DFT results

ωB97M-V//ωB97X-D3(BJ) predicts that the gas-phase dissociative ionization e⁻ + CHCl=CHCl → CHClCCl⁺ + H + 2 e⁻ (parent molecule: (Z)-1,2-dichloroethylene) has a thermochemical threshold at 0 K of 13.21 eV.
ωB97M-V//ωB97X-D3(BJ) predicts that the gas-phase dissociative ionization e⁻ + WO2(OiPr)2 → WO2(OiPr)⁺ + OiPr + 2 e⁻ (remark: not checked against measurements) has a thermochemical threshold at 0 K of 13.36 eV.